DFT results

W_Zn-H complex near the a-Al₂O₃/a-InGaZn₄O₇ interface, 2.7 Å into the amorphous InGaZn4O7 from interface 1 | HSE06 hybrid DFT (remark: one site in one model; one charge is only metastable; includes a wider rearrangement of the stack; an unsure charge correction; not checked against measurements) | ε(+5/+4) − E_VBM, a-InGaZn₄O₇: 4.29 eV